Calculated properties

r2SCAN + SOC run on ordered Cs0.5Rb0.5Br (P4/mmm) finished: hole-band spin splitting = 0.00 meV, valence-band spin-splitting strength α_v = 0.00 eV Å, spin-orbit-induced spin splitting in the conduction band = 0.00 meV, spin-splitting parameter α of the conduction band = 0.00 eV Å